First-principles data

| crystal | space group | system | functional | remark | result |
|---|---|---|---|---|---|
| InGaZnO4 quenched into the amorphous state at 270 K ps⁻¹ | - | Ga atom (bonded to 4 O at 1.84 to 1.91 Å), pristine structure from quench run 5 | r2SCAN with semicore states | such values missed their lab check; a learned potential made the glass | ⁷¹Ga quadrupolar coupling constant C_Q 19.5 MHz |
| a regular Si-O bond near the interface of SiO2 on the polar faces of 4H-SiC | - | 0.1 Å into the amorphous SiO2 from interface 1, the Si face, (0001), of 4H-SiC against SiO2, total charge 0, reaction: Si-O + H2O → Si-OH + H-O | r2SCAN | one path at one site in one model; the bonds that change differ from those named; more than one step, with one saddle converged; not checked against measurements | forward activation energy 5.22 eV; reverse reaction barrier 0.18 eV |
| polar orthorhombic (Pca21) Hf0.5Zr0.5O2 with Mn on 3.12% of the cation sites and compensating vacancies on 1.56% of the O sites | - | stress-free, one quasi-random Zr16Hf15MnO63 cell, single domain, axis 1 the long one and 3 along the polarization as counted from fluorite | PBEsol | not checked against measurements | elastic stiffness constant C11 361 GPa; elastic stiffness constant C22 370 GPa; elastic stiffness constant C33 369 GPa; elastic stiffness constant C23 125 GPa; elastic stiffness constant C13 113 GPa; elastic stiffness constant C12 142 GPa |
| the reaction Rh(EtCp)(cod)* → Rh(cyclo[CH2CH2CHCHCH2CHCHCH])(EtCp)* + H* on Rh(211) | - | cod: 1,5-cyclooctadiene | rev-vdW-DF2 | the barrier may be far too high, as the path may not begin at the reactant's lowest pose | length of the breaking C-H bond in the transition state 1.56 angstrom; transition-state imaginary-mode wavenumber with immobile slab atoms, sign dropped 617 cm⁻¹; net atomic Bader charges summed over the adsorbate in the transition state -0.32 e; ΔZPE‡ (forward) -0.27 eV |
| amorphous SiO2 with 4.1 OH per nm² | - | reaction C5H9O2* + H* → tBuCOOH at a full inhibitor layer of pivalic acid (bound by tBuCOOH + OH* → C5H9O2* + H2O; 2.8 per nm²), 1.45 nm² cell | rev-vdW-DF2//r2SCAN+rVV10 | r2SCAN+rVV10 missed its lab check on layers' densities and losses; an approximate top, which may be no true saddle; an unconfirmed saddle; one patch of a glass that a learned potential made; the saddle covers only part of the step; the slab has a lower form | energy barrier 1.05 eV |
| TiAlN2 | I41/amd, tetragonal | O_i defect, most stable site, O takes a site of N and pushes that atom out, O next to 2 Al and 3 Ti and 1 N, host N displaced off the lattice sites, O taken from O2 gas | RPBE on rescaled r2SCAN geometries | not checked against measurements | energy of solution ΔE_sol (ZPE not included) 0.79 eV; heat of solution with the ZPE correction calculated in r2SCAN 0.83 eV |
| atomic Cl on the stepped Mo(321) surface | - | Cl areal density 1.8 nm⁻², minimum-energy site | rev-vdW-DF2 | - | Δr_max (host atoms) 0.11 angstrom; host deformation energy 0.11 eV |
| dissociative electron ionisation of an isolated SbClBr2 molecule giving neutral SbBr2, Cl⁺ and 2 outgoing electrons | - | - | PBE0-D3(BJ)//ωB97X-D3(BJ) | not checked against measurements | thermochemical threshold Eth(0 K) 16.26 eV |
| amorphous HfO2 on an amorphous InGaZnO4 substrate | - | Zn atom (bonded to 4 O at 1.85 to 2.10 Å; 2.1 Å from the defect's centre; 1.4 Å into the amorphous HfO2 from the interface) at an O vacancy with added 2 F (charge 0; 0.8 Å into the amorphous HfO2 from the interface) in a stack | r2SCAN ΔSCF on HSE06 geometries | atoms' shifts narrowly missed their lab check; one small model of the interface; includes a wider rearrangement of the stack; atoms move off their sites; the band offset between the layers probably has the wrong sign | Zn 2p binding energy shift relative to the average inside the defect-free amorphous InGaZnO4 -0.34 eV |
| gaseous Sb(SiMe3)2⁺ | - | singlet, cation of: bis(trimethylsilyl)antimony | B2GP-PLYP-D3(BJ)//ωB97X-D3(BJ) | a ground state's spin is unsure | E(triplet) − E(singlet) -0.02 eV |
| elementary step cyclo[CH2CH2CH2CH2CH2CH2]* ⟶ cyclo[CH2CH2CH2CH2CH2CH]* + H* on the Si-terminated (111) facet of TiSi2 in the C54 structure | - | - | RPBE//rev-vdW-DF2 | the reactant is unbound in this method, so this means little | forward barrier Ea,fwd, referenced to the adsorbed reactant 1.71 eV |
| wurtzite-type AlN with gallium substituted on 8.33% of the cation sites | - | fully relaxed, single Al44Ga4N48 SQS | r2SCAN+rVV10 | - | effective number of nearest neighbors of Al 4.0; mean bond distance of Al to its bonded neighbours 1.889 angstrom; effective number of nearest neighbors of Ga 4.0; mean bond distance of Ga to its bonded neighbours 1.941 angstrom; effective number of nearest neighbors of N 4.0; mean bond distance of N to its bonded neighbours 1.893 angstrom |
| CH3NH2* dissociation to CH2NH2* + H* over ε-TaN(10-11) with N termination | - | - | rev-vdW-DF2 | - | length of the breaking C-H bond in the transition state 1.48 angstrom; transition-state imaginary-mode wavenumber with immobile slab atoms, sign dropped 1099 cm⁻¹; net atomic Bader charges summed over the adsorbate in the transition state -0.24 e; ΔZPE‡ (forward) -0.16 eV |
| zinc-blende InP | F-43m, cubic | P_i defect, charge 0, spin 1/2, about Cs symmetry, nucleus: P with 1 P at 2.13 Å and 3 In at 2.52 to 2.62 Å, 2.13 Å from the atom with the most spin | HSE06 | the isotropic part lacks core polarization | ³¹P principal hyperfine coupling constant (smallest in magnitude) -57.3 MHz; intermediate-magnitude principal value of the ³¹P hyperfine tensor -69.2 MHz; largest-magnitude principal value of the ³¹P hyperfine tensor 152 MHz |
| wurtzite AlN(0001) film sandwiched between O-terminated IrO2(100) electrodes under short-circuit conditions | - | 8 cation planes thick, rutile IrO2 strained to fit the film, single domain, at the interface that the polarization points toward | r2SCAN+rVV10 | not checked against measurements; an electrode reconstructed; an interface reacted | areal density of contacts between aluminum in the film and iridium in the electrode 8.4 per nm²; length of the shortest contact between aluminum in the film and iridium in the electrode 2.46 angstrom; average Al(film)–Ir(electrode) bond length 2.76 angstrom |
| amorphous In-Ga-Zn-O (In:Ga:Zn = 1:3:2) | - | random O atom, defect-free | r2SCAN with half a core hole | such values missed their lab check; a learned potential made the glass | photon energy at which the O K-edge cross-section first reaches 0.25 Mb, averaged over the 3 sites bonded to 2 In and 1 Ga (1 eV broadening, calibrated to the measured ZnO peak) 531.37 eV; mean O K-edge absorption onset over the 3 sites bonded to 1 In, 1 Ga and 1 Zn (cross-section threshold 0.25 Mb, 1 eV broadening, calibrated to the measured ZnO peak) 531.85 eV; centre of gravity of the oxygen K-edge absorption spectrum over 528–548 eV, with 1 eV broadening and calibration to the measured peak of ZnO, averaged across 32 sites 539.02 eV; O K-edge absorption centroid (528–548 eV, 1 eV broadening, calibrated to the measured ZnO peak, minimum over 32 sites) 538.43 eV; O K-edge NEXAFS centroid position over 528–548 eV, highest among 32 sites, after broadening by 1 eV and aligning to the peak measured for ZnO 539.71 eV; 1-standard-deviation spread in the center of gravity of the O K-edge absorption spectrum over 32 sites 0.32 eV |
| one Pb atom on free-standing graphene with a divacancy whose 4 rim atoms are replaced by N | - | - | rev-vdW-DF2 on r2SCAN+rVV10 geometries | not checked against measurements | Eb for penetration through the sheet, from the landing site 4.72 eV |
| the gas-phase reaction Se(NEt2)2 + NH3 → Se(NH2)(NEt2) + HNEt2 | - | - | ωB97M-V | - | size of the imaginary frequency along the reaction coordinate at the transition state 101 cm⁻¹; N-H distance of the breaking bond at the TS 1.650 angstrom; Se-N distance of the breaking bond at the TS 1.977 angstrom; forming N-H bond length in the transition state 1.071 angstrom; forming Se-N bond length in the transition state 2.258 angstrom |
| gaseous Fe(PF3)3 | - | name: tris(trifluorophosphine)iron | binary-encounter-Bethe (BEB) theory on Hartree-Fock orbitals with an ωB97M-V threshold | not checked against measurements; Hartree-Fock's electronic state may differ from DFT's | total ionization cross section at an incident electron energy of 10 eV 0.174 Å²; total ionization cross section at an incident electron energy of 12 eV 0.481 Å²; total ionization cross section at an incident electron energy of 15 eV 1.06 Å²; total ionization cross section at an incident electron energy of 20 eV 2.36 Å²; total ionization cross section at an incident electron energy of 30 eV 7.32 Å²; total ionization cross section at an incident electron energy of 50 eV 13.3 Å² |
| α-Ga2O3 | R-3c, rhombohedral | Zr_Ga defect, charge state +1, free-carrier scattering neglected, directionally averaged | HSE06 (partly with r2SCAN force constants) + T-matrix and Boltzmann transport | the same calculation in r2SCAN missed its lab check on dopants that give free carriers; the defect's scattering is probably a little low | concentration of defects at which the phonon thermal conductivity at 300 K falls by 10% 1.8e+20 per cm³ |
| gas-phase reaction GaMe2I → GaMeI + Me | - | - | ωB97M(2)//PBE0-D3(BJ) | not checked against measurements | bond dissociation enthalpy (BDE) at 298 K 312.8 kJ mol⁻¹ |
| gaseous nOctSH | - | name: 1-octanethiol | ωB97M-V//ωB97X-D3(BJ) | - | S 3p character of the orbital vacated on vertical ionization 89 %; C 2p character of the orbital vacated on vertical ionization 6 %; √⟨r²⟩ of the orbital emptied upon vertical ionization 1.6 angstrom |
| NH2NH* → NH2* + NH* on Hf/N-terminated HfN(100) | - | - | rev-vdW-DF2 | not checked against measurements; the program warned about an electronic state | reaction energy with each species adsorbed separately -1.36 eV |
| perovskite SrTiO3 with 3 Ba for Sr in 4 formula units | - | lowest arrangement found, (001) film at +3% biaxial strain, space group Pmm2, pseudocubic axes a ≤ b | PBEsol | not checked against measurements; for one orientation of the dopants | a 4.085 angstrom; unit-cell dimension b 4.085 angstrom; c 3.868 angstrom; cell volume per formula unit 64.54 Å³; average bond angle at the anions bridging octahedra 169.9 ° |
| pristine TiN(100) | - | C atom (bonded to H and 2 O) of intact adsorbed HCOOH, surface coverage 0.86 nm⁻² | PBEsol ΔSCF on r2SCAN+rVV10 geometries | not checked against measurements; at best metastable, as a reacted form is lower | C 1s binding energy shift vs. gaseous HCOOH (reference C bonded to H and 2 O) after adding the work function of the surface without the adsorbate -5.25 eV |
| tetragonal (P42/nmc) Hf0.5Zr0.5O2 with La on 6.25% of the cation sites, Ga on 6.25% of the cation sites and compensating vacancies on 3.12% of the O sites | - | stress-free, one quasi-random Hf14Zr14La2Ga2O62 cell | HSE06 on r2SCAN+rVV10 geometries | the same calculation in r2SCAN+rVV10 missed its lab check | energy referenced to the polar Pca21 structure -26.5 meV per formula unit |
| clean (0001) surface of ruthenium | - | reaction RuO4 → RuO3* + O* at a full inhibitor layer of methanesulfonic acid (bound by MeSO3H → CH3SO3* + ½ H2; 5.7 per nm²), less one molecule per cell,, in-plane cell area 1.57 nm², pressure of the gas 10 Pa | transition-state theory on rev-vdW-DF2//r2SCAN+rVV10 | not checked against measurements; from a constrained structure, not a true saddle; its electronic state is in doubt; the inhibitors move aside, over an unknown barrier; the product can fall back, so it assumes a further step that takes 1 s; with estimated vibrations | log10 of the net rate per site in s⁻¹ at 150 °C, ignoring competing reactions -0.8; log10 of the net rate per site in s⁻¹ at 250 °C, ignoring competing reactions -0.6; log10 of the net rate per site in s⁻¹ at 350 °C, ignoring competing reactions -0.4 |
| H-terminated Si(110) except at the reaction site | - | reaction SiH2Cl* → SiH* + HCl(g) (elimination from an adsorbed fragment; the group's Cl leaves with one of its own H atoms) at two bonded surface atoms (Si-SiH2Cl and Si-H), slab model with a 1.25 nm² lateral cell | r2SCAN+rVV10 | - | ZPE correction to Ea -0.13 eV; ΔE_ZPE of the reaction, with the products at infinite separation -0.12 eV |
| the reaction Al(CH2CHCH2)I2* → AlI2* + CH2CHCH2* on Al/Ir-terminated IrAl(110) | - | - | r2SCAN+rVV10//rev-vdW-DF2 | the same calculation in rev-vdW-DF2 missed its lab check | forward barrier Ea,fwd, referenced to the adsorbed reactant 1.14 eV; saddle-point energy with respect to the gaseous reactant -3.04 eV |
| RhCl3 + BH3 → RhHCl2 + BH2Cl ligand-exchange transition state in the gas phase | - | on the S = 1 surface | ωB97X-D3(BJ) | - | imaginary frequency ν‡ (absolute value) 160 cm⁻¹; length of the additional Rh-B bond between the two reactants 2.53 angstrom; Mayer bond index of the additional Rh–B bond joining the two reactants 0.22; sum of Hirshfeld atomic charges Σq over the fragment from reactant 1 0.16 e; net spin population (α − β) on the first reactant moiety 1.81 |
| aqueous conversion of [CeBr(H2O)8]²⁺ (tricapped trigonal prismatic, doublet) to [CeBr(H2O)7]²⁺ (dodecahedral, doublet) | - | atom balance closed with H2O(liq) | r2SCAN-D4/SMD//B3LYP-D4 with no outer waters | not checked against measurements; Ce's f orbital was held fixed, which can move it by several kJ/mol | change in standard Gibbs free energy at 25 °C 5.9 kJ mol⁻¹ |
| Mo native oxide, modeled as a-MoO3 with 4.1 OH/nm² | - | inhibitor layer of butanethiol (bound by BuSH + OH* → C4H9S* + H2O), 1.46 nm² of surface per supercell | rev-vdW-DF2//r2SCAN+rVV10 | r2SCAN+rVV10 missed its lab check on layers' densities and losses; one patch of a glass that a learned potential made; the full layer is unfavourable at 200 °C and 100 Pa; this layer may not form | saturated surface coverage, with filling stopped when sites run out or the energy gain per further molecule is more than 0.5 eV below that of the first 4.1 molecules per nm² |